Computed values

DFT (r2SCAN) predicts that an H atom (neighbours Ga at 1.53 Å (which has 3 O); nearest O at 2.24 and 2.69 Å) at an O vacancy holding one H (charge -1; as H on metal; the missing O was bonded to 3 Ga; nearest metals Ga at 1.6 Å, In at 2.2 Å, Ga at 2.3 Å, Ga at 2.9 Å and Ga at 3.4 Å) in a-In-Ga-O (cation ratio In:Ga = 1:2) (remark: such values missed their lab check, which had only other elements; a learned potential made the glass; metals trap two of the electrons, and in HSE06 such forms are almost never as stable as charge +1) has a quadrupole coupling C_Q of ²H of 0.083 MHz and a field-gradient asymmetry η of 0.06.
LAK on r2SCAN geometries predicts that an H atom (of a hydroxyl; nearest O at 0.976 and 1.96 Å; its O has In at 2.18 Å (which has 5 O), In at 2.18 Å (6 O), In at 2.39 Å (6 O)) at interstitial H (charge +1; as a hydroxyl; nearest metals In at 2.5 Å, In at 2.6 Å, In at 2.7 Å, Ga at 2.8 Å and Ga at 2.8 Å) in a-In-Ga-O (cation ratio In:Ga = 1:1) (remark: such values missed their lab check, which had only other elements; a learned potential made the glass; includes a lasting rearrangement of the glass) has a quadrupole coupling C_Q of ²H of 0.261 MHz and a field-gradient asymmetry η of 0.06.
DFT (r2SCAN) predicts that an H atom (of a hydroxyl; nearest O at 0.996 and 1.71 Å; its O has Zn at 1.98 Å (which has 3 O), Zn at 2.01 Å (5 O), Zn at 2.08 Å (4 O)) at interstitial H (charge -1; as a hydroxyl; nearest metals Zn at 2.4 Å, Zn at 2.4 Å, Zn at 2.4 Å, Zn at 2.6 Å and Zn at 2.7 Å) in a-In-Zn-O (cation ratio In:Zn = 1:5) (remark: such values missed their lab check, which had only other elements; a learned potential made the glass; metals trap two of the electrons, and in HSE06 such forms are almost never as stable as charge +1; includes a lasting rearrangement of the glass) has a quadrupole coupling C_Q of ²H of 0.197 MHz and a field-gradient asymmetry η of 0.02.
LAK on r2SCAN geometries predicts that an H atom (neighbours Zn at 1.60 Å (which has 4 O), Zn at 1.68 Å (2 O); nearest O at 2.60 and 2.82 Å) at an O vacancy holding one H (charge -1; as H on metal; the missing O was bonded to 2 In and 2 Zn; nearest metals Zn at 1.7 Å, Zn at 1.9 Å, In at 2.4 Å, Zn at 2.5 Å and Ga at 3.2 Å) in amorphous indium gallium zinc oxide with an atomic ratio of In:Ga:Zn = 3:1:1 (remark: such values missed their lab check, which had only other elements; a learned potential made the glass; it may ionize in a larger cell; metals trap two of the electrons, and in HSE06 such forms are almost never as stable as charge +1; includes a lasting rearrangement of the glass) has a quadrupole coupling C_Q of ²H of 0.103 MHz and a field-gradient asymmetry η of 0.06.